Computed values

Formula & Space group & Method & Result \\
\hline
ErSc$_{2}$In$_{3}$Se$_{6}$ & C2/m & r2SCAN+rVV10 & conduction-band effective mass along b 0.69 m_0; electron mass 2° off the a-axis 0.70 m_0; electron effective mass at 2° from the normal to the ab plane 5.2 m_0 \\
Sn4SF6 & Cmc21 & r2SCAN+rVV10 & electron effective mass along a 1.2 m_0; conduction-band effective mass along b 1.7 m_0; electron mass parallel to the c-axis 4.4 m_0 \\
Rb5US5 & C2/m, #12 & r2SCAN+rVV10 & conduction-band effective mass along b 2.4 m_0 \\
CaLaO(BO$_{3}$) & Pnma & DFT-r2SCAN & conduction-band effective mass along b 0.45 m_0; electron mass parallel to the c-axis 0.76 m_0; electron effective mass along a 0.91 m_0 \\
C$_{8}$H$_{6}$ClI & P1 & r2SCAN+rVV10 & electron effective mass m$_{e}$* at 2° to [110] 1.7 m_0; electron effective mass m$_{e}$* at 3° to [1$\bar{1}$0] 5.3 m_0; electron effective mass at 4° from the normal to the ab plane 14 m_0 \\
RbPb$_{2}$PuBr$_{8}$ & P2/m & r2SCAN+rVV10 & effective mass of electrons in the [101] direction 4.3 m_0 \\
C$_{21}$H$_{14}$BrClN$_{2}$ & P$\bar{1}$ & r2SCAN+rVV10 & electron effective mass m$_{e}$* at 24° to [101] 3.4 m_0; electron effective mass m$_{e}$* at 31° to [10$\bar{1}$] 11 m_0; electron effective mass at 10° from the b axis 22 m_0 \\
AgAlGeO$_{4}$ & I$\bar{4}$ & DFT-r2SCAN & in-plane electron effective mass m*$_{ab}$ 0.41 m_0; electron mass parallel to the c-axis 0.42 m_0 \\